Formula & Space group & Method & Volume [Å³ per atom] \\
\hline
YScTe & P4/nmm & PBEsol & 24.1 \\
CSe$_{2}$ & Cmce & rVV10 & 27.8 \\